DFT results

Calculations on Si on Al's site next to Zn on Al's site in wurtzite AlN (P63mc) (charge +1, spin 1/2, about C1 symmetry, nucleus: Al with 4 N at 1.87 to 1.90 Å, 1.9 Å from the atom with the most spin) with DD-PBE0 on HSE06 geometries yield a ²⁷Al CQ of 4.83 MHz and a ∫(ρ↑ − ρ↓) dV over the atom's Voronoi cell of -0.003 electrons.